{"compound": "clean (111)B surface of GaAs with 2×2 reconstruction", "system": "neutral Al atom on Ga's site, cell cross-section 1.66 nm² parallel to the surface", "method": "ωB97M-V//r2SCAN+rVV10", "remark": "r2SCAN+rVV10 missed its lab check", "segregation energy from the sixth atomic layer to the second atomic layer (negative if favourable) [eV]": 0.00, "segregation energy from the sixth atomic layer to the fourth atomic layer (negative if favourable) [eV]": -0.01}
{"compound": "H-saturated 4H-SiC(000-1)", "system": "neutral P atom on Si's site, cell cross-section 0.98 nm² parallel to the surface", "method": "HSE06-D3(BJ)//r2SCAN+rVV10", "remark": "r2SCAN+rVV10 missed its lab check; its electronic state is in doubt", "segregation energy from the sixth atomic layer to the second atomic layer (negative if favourable) [eV]": 0.16, "segregation energy from the sixth atomic layer to the fourth atomic layer (negative if favourable) [eV]": 0.01}